First-principles data

regular Zn atom (as a self-trapping site) near the interface of amorphous Al2O3 on amorphous InGaZn4O7, 0.4 Å from interface 2 in a-InGaZn4O7, coordinated by 4 O by TASK (remark: one site in one model; shallow levels aren't counted) => lowest-formation-energy charge state across the whole amorphous InGaZn4O7 band gap 0.00 e